Computed values

Compound, Space group, Theory, Remark, Mixing energy relative to Bi4Se2S and Bi4Te2S in the R-3m structure [meV/atom]
monoclinic ordered Bi4Te1.5Se0.5S, Pm, PBEsol+D3(BJ), doubtful: it includes the strain energy of another functional's geometry, 3.418